ML ZrSe2/ML In2S3 vdW heterostructure (In2S3 in the polar α-In2Se3 phase), cells: 1×1 on 1×1, polar layer: strained to match, dipole toward ZrSe2, fourfold side at the interface
functional: HSE06-D3(BJ) on r2SCAN+rVV10 geometries
remark: not checked against measurements
V(top vacuum) − V(bottom vacuum): 1.721 V